crystal & symmetry & functional & energy relative to the composition-weighted average of Hf2CoRh and Hf2CoCu in their P4/mmm forms [meV atom⁻¹] \\
\hline
Hf4Co2CuRh & P4/mmm, #123 & PET-OMat-S (machine-learned potential) & 5.208 \\